Formula	Symmetry	System	Method	Remark	E_vac − EF [eV]
tetragonal Ti2PdSi2	P4/mbm	(100)-oriented surface, 9.3 Å film	MS-B86bl	-	3.59
orthorhombic Sr3Cu2Ge3	Cmcm	(001)-oriented surface, 7.9 Å film	hybrid DFT (HSE06)	-	3.49
orthorhombic Sc3Se2S	Immm	(001)-oriented surface, 5.7 Å film	HISS	-	2.91
cubic RuPdAs	F-43m	(110)-oriented surface, 8.1 Å film	GAM	-	4.49
monoclinic YAu8Al2	C2/m	(110)-oriented surface, 12.1 Å film	r2SCAN+D3(BJ)-ATM	-	4.74
trigonal MnSeTe	P3m1	freestanding sheet, 2 layers	DFT (LDA)	doubtful	4.71
monoclinic Zr4ZnIn	C2/m	(010)-oriented surface, 7.8 Å film	vdW-DF-C09	-	3.03
hexagonal Y6Ga2Al	P-62m	(10-10)-oriented surface, 20.2 Å film	DFT (r2SCAN)	-	2.80
rhombohedral NbBSe	R-3m	freestanding sheet, 1 layer	vdW-DF-C09	-	5.07
tetragonal Ti5Mn4Co	P4/mmm	(110)-oriented surface, 6.2 Å film	r2SCAN+rVV10	doubtful	4.52
cubic TiNb	Pm-3m	(110)-oriented surface, 4.6 Å film	DFT (PBEsol)	-	4.49
tetragonal Sc5Rh4Sn	P4/mmm	(110)-oriented surface, 6.7 Å film	DFT (r2SCAN)	-	4.01
tetragonal YFe2GeP	I4mm	(100)-oriented surface, 5.8 Å film	DFT (r2SCAN)	doubtful	3.94
tetragonal Ru2PtNiAl4	P4/mmm	(110)-oriented surface, 10.6 Å film	hybrid DFT (HSE06)	-	4.92
Sc2RuIn	P4/mmm	(110) surface, 4.6 Å film	v2-sregTM	-	4.11
Hf4S7Se	-	V_S[0] (site 2 of 7) in a sheet, 36-atom cell	DFT (r2SCAN)	-	4.86
cubic MgLaAgIn	F-43m	(110)-oriented surface, 10.3 Å film	DFT (PBEsol)	-	3.58
AuSn2Bi	R-3m	(11-20) surface, 6.4 Å film	rMS-RPBEl	-	4.05
orthorhombic Rb2Pd3S4	Fddd	(010)-oriented surface, 10.7 Å film	HSE03	-	4.28
MoCu4	I4/mmm	(110) surface, 3.6 Å film	DFT (PBEsol)	-	4.65
Hf2IrPd	Cmcm	(010) surface, 9.6 Å film	DFT (r2SCAN)	-	3.76
tetragonal TiVC	I-4m2	(100)-oriented surface, 8.2 Å film	hybrid DFT (HSE06)	-	3.69
orthorhombic Mg3LaY2Ir3	Amm2	(010)-oriented surface, 12.5 Å film	hybrid DFT (HSE06)	-	2.99
tetragonal CrTiZrN3	I4mm	(110)-oriented surface, 4.3 Å film	HSE12	doubtful: this k-mesh is coarse for a metal	2.60